## cubic K3CoF6 in Fm-3m, gap: own, wavelength: 589, thickness: 500
r2SCAN results
birefringence Δn at 589 nm: 0.000